DFT results

Within HSE06, Cs₂AuAlH₆ [Cm] (in the unit cell of Cs₂AuGaH₆) (remark: doubtful: it relaxed to a cell whose proportions differ from the given one's by over 8%) is found to have a theoretical band gap Eg of 4.87 eV. Within LDA, Lu₂S [P6₃mc] is found to have a theoretical band gap Eg of 0.00 eV. Within r2SCAN+rVV10, Mn₃Sn₂Al [Cmmm] (remark: not the ground state) is found to have a net magnetization of 1.74 μB/atom. Within HSE12s+SOC, YScAg2Ge2 [P3m1] is found to have an average volume per atom of 20.0 Å3/atom. SnB₂O₃Br₂ [P31m] was studied in RS-DDH+SOC, where its theoretical band gap Eg equals 1.35 eV. SnSi₁₁ [P3m1] (in the unit cell of GeSi₁₁) was studied in r2SCAN, where its electronic DOS in a window of about ±0.4 eV centered on the Fermi energy equals 0.080 states/eV per atom. Within PBEsol, D022 niobium trialuminide [I4/mmm] (-0.5% uniaxial deformation along [100]) is found to have an electronic DOS in a window of about ±0.2 eV centered on the Fermi energy of 0.163 states/eV per atom, a Fermi-surface average of vF of 2.919 10⁵ m/s, an E_strained − E_unstrained of 0.261 meV/atom and a stress along the uniaxial loading direction (positive for tension) of -1.082 GPa. Within PBEsol, CaTlSbI4Br2 [C2] is found to have a polycrystalline shear wave velocity of 0.996 km/s and a ΘD (elastic) of 97.09 K.